MgSnCd2O4 [C2/m], at 12 GPa | DFT-LDA | volume: 12 Å³/atom
BCo3ErFe [P6/mmm] | DFT (PBE) | volume: 12 Å³/atom
Al2N5Sc3 [R-3m], under biaxial strain of -1% in the (11-20) plane | SevenNet-0 (machine-learned potential) | volume: 10 Å³/atom
YIn2GaN4 [Pmm2] | DFT (PBE) | volume: 13 Å³/atom